DFT results

Task: estimate the r2SCAN+rVV10 result for a film of Ti5Se4(110) (I4/m) on InSe(0001) (P63/mmc) (remark: this method failed a lab check: work of separation).
Answer: separation work 0.36 J m-2

Task: estimate the r2SCAN+rVV10 with HSE06 band edges result for AgMg(110) on HfO2(−111) (baddeleyite structure).
Answer: n-SBH 1.51 eV

Task: estimate the HSE06+SOC result for Si0.34375Ge0.65625/Si0.90625Sn0.09375 on Ge(001).
Answer: band offset CBM(Si0.90625Sn0.09375) − CBM(Si0.34375Ge0.65625) -0.397 eV and calculated Eg(Si0.34375Ge0.65625) 0.737 eV

Q: What does r2SCAN+rVV10 with HSE06 band edges give for C2/c ZrMo2O8(001) on P21/c SrNb2O6(010)?
A: The band offset VBM(ZrMo2O8) − VBM(SrNb2O6) is -0.62 eV and the band offset CBM(ZrMo2O8) − CBM(SrNb2O6) is -0.80 eV.

Task: estimate the r2SCAN+rVV10 with HSE06 band edges result for the GeS(001) (Pnma)/CuBSe2(101) (I-42d) interface.
Answer: band offset VBM(GeS) − VBM(CuBSe2) 0.12 eV and band offset CBM(GeS) − CBM(CuBSe2) -0.54 eV

Q: What does DFT-r2SCAN give for the largely disordered Pb3Cd/ZrO2 interface, with 2 interfacial O atoms per nm² (remark: a learned potential made the glass)?
A: The work function of the metal surface exposed by separating the interface is 4.615 eV and the unrelaxed Wad is 1.447 J m-2.

Task: estimate the r2SCAN+rVV10 with HSE06 band edges result for a CoSn2(101) (I4/mcm)/As2Se3(010) (P21/c) Schottky contact (remark: this method failed a lab check: a barrier's change between two metals on one substrate).
Answer: n-SBH 0.97 eV and p-SBH 0.99 eV

Task: estimate the r2SCAN+rVV10 result for a film of CaS(100) (Fm-3m) on PaOBr3(10-1) (C2/m).
Answer: separation work 0.15 J m-2, shortest distance across the interface 3.15 Å and interface dipole -0.49 eV